First-principles data

the reaction SiCl3* → SiCl2* + Cl* on Rh(100) | harmonic transition-state theory on RPBE//rev-vdW-DF2 | base-10 logarithm of the forward reaction rate constant in s⁻¹ at 200 °C: 11.7 | base-10 logarithm of the forward reaction rate constant in s⁻¹ at 300 °C: 11.8 | base-10 logarithm of the forward reaction rate constant in s⁻¹ at 400 °C: 11.9 | common logarithm of the rate constant of the back reaction in s⁻¹ per site, at 300 °C and unit coverages: 5.2
the reaction Ti(CH3)2Cp2* → Ti(CH2)(CH3)Cp2* + H* on Si/Ti-terminated C54-TiSi2(131) (axes a < b < c) | harmonic transition-state theory on optB88-vdW//rev-vdW-DF2 (remark: the same calculation in rev-vdW-DF2 missed its lab check on barriers; the barrier may be too low, as DFT didn't follow the whole path) | base-10 logarithm of the forward reaction rate constant in s⁻¹ at 200 °C: 5.2 | base-10 logarithm of the forward reaction rate constant in s⁻¹ at 300 °C: 6.4 | base-10 logarithm of the forward reaction rate constant in s⁻¹ at 400 °C: 7.3 | log10 of the reactive uptake coefficient per gas-surface collision at T = 300 °C: 0.0